Computed values

rev-vdW-DF2 gives the H2O adsorbate on Ir(111) precovered with ethylcyclopentadienyl at an areal density of 1.9 nm⁻² (1.61 nm² cell) (remark: this method missed its lab check on clean surfaces) an adsorbate binding energy (negative = attractive) of -0.49 eV.

RPBE//r2SCAN+rVV10 gives the reaction O(surface) + 2 HF(g) → 2 F(surface) + H2O(g) on pristine monoclinic WO3(001) slab after swapping 3.7 O atoms per nm² for 2 F atoms each (1.08 nm² cell) (remark: not checked against measurements; a rebuilt layer, which a real surface needn't reach) an avg. reaction energy, zero to current coverage of -0.16 eV and a mean ΔE_rxn from 2.8 nm⁻² up to this coverage of -0.15 eV.

HSE06 predicts that the Mn_Ga–N_i complex in wurtzite GaN [P63mc] (charge 0, spin 5/2, about C1 symmetry, nucleus: Ga with 4 N at 1.92 to 1.96 Å, 3.13 Å from the atom with the most spin) (remark: a state with opposed spins is lower; not HSE06's ground state; the isotropic part lacks core polarization) has a smallest-magnitude principal value of the ⁶⁹Ga hyperfine tensor of 9.55 MHz, an intermediate-magnitude principal value of the ⁶⁹Ga hyperfine tensor of 10.1 MHz and a principal value of A(⁶⁹Ga) with the greatest magnitude of 12.1 MHz.

HISS predicts that interstitial O near the a-ZrO2/a-Al2O3 interface (4.9 Å into the amorphous Al2O3 from interface 1, bonded to 2 Al + 1 O at charge +2, bonded to 4 Al at charge -2) (remark: one site in one model; the glass itself may hold the carrier; not converged with the cell's size; the same calculation in HSE06 missed its lab check) has an E(+2/+1) − EV, with EV of amorphous ZrO2 of 0.65 eV.

HSE06 predicts that Mg on Si's site next to a vacancy of C in 4H-SiC [P63mc] (in its lowest form at each charge) (remark: its two charges lie on unlike sites or axes; not checked against measurements) has a defect level E(+1/0) − Ev, hydrostatic strain with ΔV/V₀ = -1.5% of 0.376 eV, a defect level E(+1/0) − Ev, hydrostatic strain with ΔV/V₀ = +1.5% of 0.374 eV, a defect level E(+1/0) − Ev, (001) biaxial strain of -2% of 0.387 eV, a defect level E(+1/0) − Ev, (001) biaxial strain of +2% of 0.226 eV, a defect level E(+1/0) − Ev in the most stable orientation, uniaxially stressed along [100] to -1% strain of 0.365 eV and a defect level E(+1/0) − Ev in the most stable orientation, uniaxially stressed along [100] to +1% strain of 0.325 eV.

ωB97M-V//ωB97X-D3(BJ) gives the reactant complex of the gas-phase ligand exchange Sc(Me-amd)Cp2 + AlH3 → ScHCp2 + AlH2(Me-amd) (singlet; Me-amd: N,N'-dimethylacetamidinate) (remark: not checked against measurements) a ΔH_298 with respect to the isolated reactants of -107.3 kJ/mol.

RPBE on r2SCAN geometries gives bismuth interstitial in amorphous W64B20N16 (relaxed from the largest voids, mean over sites) (remark: not checked against measurements; a learned potential made the glass) an E_sol (ref. bulk Bi) of 2.95 eV.

LAK on r2SCAN geometries gives a Ga atom (bonded to 4 O; to 5 O without the defect; 3.19 Å from the defect) at interstitial H (charge -1; as a hydroxyl; nearest metals In at 2.4 Å, In at 2.5 Å, In at 2.7 Å, In at 2.9 Å and Ga at 3.2 Å) in non-crystalline In–Ga–Zn oxide with [In]:[Ga]:[Zn] = 10:1:1 (remark: such values missed their lab check; a learned potential made the glass; it may ionize in a larger cell; metals trap two of the electrons, and in HSE06 such forms are almost never as stable as charge +1; includes a lasting rearrangement of the glass) a ⁷¹Ga quadrupolar coupling constant C_Q of 29.3 MHz.